First-principles data

r²SCAN run on Nb₃Si [I4̄] finished: formation energy per atom = -0.45 eV/atom
r2SCAN+U run on NiF₃ [R3̄] finished: formation energy per atom = -1.85 eV/atom
r2SCAN+U run on γ-MnO(OH) finished: formation energy per atom = -1.69 eV/atom; vs measured: formation enthalpy -577 kJ/mol (monoclinic, 298 K)
r²SCAN run on NaHSO4·H2O [Cc] finished: formation energy per atom = -1.45 eV/atom; vs measured: formation enthalpy -1421.7 kJ/mol for NaHSO4(H2O) (298.15 K)
r2SCAN+rVV10 run on Mg₃MnTe₄ [P4̄m2] finished: formation energy per atom = -0.90 eV/atom
r²SCAN run on In₂Ga₄O₉ [P3̄c1] finished: formation energy per atom = -1.96 eV/atom
r²SCAN run on AlCr₄Se₈ [F4̄3m] finished: formation energy per atom = -0.84 eV/atom
r2SCAN+rVV10 run on GeTe₂ [I4̄2d] finished: formation energy per atom = -0.02 eV/atom
r2SCAN+rVV10 run on Ag₂CdSnTe₃S [Cm] finished: formation energy per atom = -0.26 eV/atom
r2SCAN+U run on SrCoF₅ [C2/c] finished: formation energy per atom = -3.06 eV/atom
r²SCAN run on RhPS [Pca21] finished: formation energy per atom = -0.87 eV/atom
r²SCAN run on Ba₆Fe₈S₁₅ [I4/m] finished: formation energy per atom = -1.39 eV/atom